Calculations on a neutral Fr interstitial (Fr$_\text{i}$) in orthorhombic Fr$_4$AuCl$_3$ (Cmmm) (32 atoms per supercell) with r²SCAN (remark: doubtful) yield a net spin moment of the cell of 0.500 μB and a largest spin moment on one atom of 0.032 μB. Calculations on Mn on the Si site (Mn$_\text{Si}$) in orthorhombic Si$_2$CN$_4$ (Aea2) (12.5% Mn doping) with SCAN yield a net spin moment of the cell of 3 μB and a largest spin moment on one atom of 2.586 μB. Calculations on a neutral Al vacancy defect (Vac$_\text{Al}$) in monoclinic AlSCl (P2$_1$/m) (48 atoms per supercell) with LDA yield a net spin moment of the cell of 1 μB and a largest spin moment on one atom of 0.497 μB. With GGA-PBEsol, we obtain for Ge substituting for Te in HgTe (F-43m) (1 in 27) (remark: doubtful) a net spin moment of the cell of 0.292 μB and a largest spin moment on one atom of 0.029 μB. With HSE, we obtain for Mg on the Mn site (Mg$_\text{Mn}$) in rhombohedral MnPdTe (R3m) (on 1 of 8 sublattice sites) a net spin moment of the cell of 4.991 μB and a largest spin moment on one atom of 4.536 μB. Calculations on Sb on the Ni site (Sb$_\text{Ni}$) in rutile-type NiF$_2$ (on 1 of 8 sublattice sites) with r²SCAN (remark: doubtful: the moment doesn't fit the electron count, so bands are partly filled on this k-mesh) yield a net spin moment of the cell of 1.899 μB and a largest spin moment on one atom of 1.691 μB. Calculations on a neutral Mg vacancy defect (Vac$_\text{Mg}$) (next to 1 As and 3 P) in trigonal CaMg$_2$PAs (P3m1) (30 atoms per supercell) with DD-RSH-CAM (remark: doubtful) yield a net spin moment of the cell of 0.500 μB and a largest spin moment on one atom of 0.071 μB. With LDA, we obtain for Mn substituting for Ge in GeAs2Te4 (R-3m) (1 in 4) a net spin moment of the cell of 5 μB and a largest spin moment on one atom of 3.862 μB. Calculations on a neutral Ga-on-As antisite defect (Ga$_\text{As}$) in tetragonal ordered GaP$_{0.5}$As$_{0.5}$ (P$\bar{4}$m2) (32 atoms per supercell) with GGA-PBEsol (remark: doubtful) yield a net spin moment of the cell of 0.122 μB and a largest spin moment on one atom of 0.018 μB. Calculations on a neutral Cl vacancy in Li2ClBr (P-4m2) (32-atom cell) with r²SCAN yield a net spin moment of the cell of 0.999 μB and a largest spin moment on one atom of 0.007 μB. With r2SCAN+D3(BJ), we obtain for a neutral Cu interstitial in CaMgF4 (C2/c) (24-atom cell) a net spin moment of the cell of 1 μB and a largest spin moment on one atom of 0.146 μB. With HSE, we obtain for the neutral V(Sb) defect (site 4 of 4) in a sheet of Sb₄SSeTe₄ (20-atom supercell) (remark: doubtful) a net spin moment of the cell of 0.000 μB and a largest spin moment on one atom of 0.000 μB.